compound & system & method & remark & result \\
\hline
diamond(111), with one H on each top C atom, after adsorbing 9.1 O per nm² & removal of one surface atom as CO2(g), 0.88 nm² slab cell & rev-vdW-DF2//r2SCAN+rVV10 & not checked against measurements; an upper bound & removal energy (at the easiest site found, with any ligands taken from the surface) 4.15 eV \\
a-InGaZnO (In:Ga:Zn = 1:2:1) & In atom (bonded to 5 O and 1 H; to 5 O without the defect; 2.07 Å from the defect) at interstitial H (charge -1; as H on metal; nearest metals Ga at 1.7 Å, In at 2.1 Å, Zn at 3.5 Å, Ga at 3.6 Å and Ga at 3.8 Å) & r2SCAN meta-GGA & not checked against measurements; a learned potential made the glass; usually not the lowest form at this charge; includes a lasting rearrangement of the glass; without the cell's charged background, about 0.2 eV higher per unit of positive charge; with the core hole its sign may differ & initial-state In 1s binding-energy shift (relative to its element's mean in the defect-free film) 0.22 eV; initial-state In 1s binding-energy shift (relative to the same atom without the defect) 0.48 eV \\